We ran HISS on the TiS(110) surface (No. 109) (thickness t = 11.3 Å) and found that its CBM depth below vacuum is 2.7 eV.

We ran r2SCAN on the (11-20) surface of BaHfAs2 (P63/mmc) (8.0 Å film) and found that its CBM depth below vacuum is 2.9 eV.